DFT results

When a (100)-oriented CaRh2In2 surface (P4/mbm) (outermost layer half a layer of Ca, subsurface RhIn) is calculated with DFT (r2SCAN), the workfunction is 2.7 eV.

When S vacancy in WMoS4 (Amm2) (site 4d at 0 0.12 0.33) is calculated with r2SCAN+rVV10 with HSE06 band edges, the no. of unpaired e⁻ (charge 0) is 0.00 and the no. of unpaired e⁻ (charge -1) is 1.

When a substitutionally disordered alloy of HfSe1.125S1.875 (P21/m) is calculated with r2SCAN+rVV10, the volume per atom is 22 Å³ per atom.

We ran hybrid DFT (HSE06) on a La-on-Nb antisite in Ca2LaNbO6 (Pc) (remark: further charges may be stable) and found that its (3+/2+) CTL above the VBM is 0.24 eV, its (3+/2+) CTL below the CBM is 4.86 eV, its (2+/2-) CTL above the VBM is 1.47 eV and its (2+/2-) CTL below the CBM is 3.63 eV.

We ran r2SCAN with HSE06 band edges on a F vacancy defect in K3(SeO4)F (I4/mcm) (at the defect's most favorable μ limit) (remark: further charges may be stable) and found that its defect formation energy at the valence band maximum (q = +1) is -3.94 eV.

When a Zn vacancy defect in kesterite AgCuZnSnSe4 is calculated with r2SCAN+rVV10 with HSE06 band edges (remark: further charges may be stable), the (-/2-) CTL above the VBM is 0.27 eV and the (-/2-) CTL below the CBM is 0.52 eV.

We ran DFT (r2SCAN) on the (001) surface of La2MgPt2Zn3 (Cm) (ending in half a plane of Zn over LaPt and, on the other side, ending in half a plane of Zn over Mg) and found that its surface energy averaged over both terminations is 1.09 J m⁻² and its tensile surface stress averaged over both faces and all in-plane directions is 0.7 N/m.

We ran DFT (r2SCAN) on a (101)-oriented In6S7 surface (P21/m) (outermost layer half a layer of In, subsurface S) and found that its surface relaxation Δz of the outer In atoms (relative to the slab center, outward positive) is -0.82 Å.

We ran r2SCAN+rVV10 on TiTeS (P3m1) and found that its layer strain upon isolation from the bulk is 0.2 %, its bulk interlayer spacing is 6.31 Å and its closest atomic contact between neighboring layers is 3.83 Å.

We ran DFT (r2SCAN) on a self-trapped hole in Cd2SnGeP4 (I-4) (remark: no self-trapped carrier was found) and found that its trapping energy is 0.00 eV.

We ran r2SCAN with HSE06 band edges on an Y-for-Ba substitution in BaTiF6 (R-3m) (remark: further charges may be stable) and found that its no. of unpaired e⁻ (charge +1) is 0.00 and its no. of unpaired e⁻ (charge 0) is 1.

When a Si-for-Al substitution in delafossite AgAlO2 (R-3m) is calculated with DD-RSH-CAM, the (+/0) CTL above the VBM is 3.42 eV and the donor ionization energy (+/0) is 0.07 eV.